1. gas-phase protolysis Pt(CH3O)(MeCp)(CH3)2 + CH3OH → Pt(CH3O)2(MeCp)(CH3) + CH4: ωB97X-D3(BJ) Pt-C distance (reacting bond in the first reactant) 2.05 Å, Pt-C Mayer bond order (reacting bond in the first reactant) 0.95, Hirshfeld charge on the Pt in the first reactant 0.55 e, H-O distance (reacting bond in the second reactant) 0.96 Å, H-O Mayer bond order (reacting bond in the second reactant) 0.98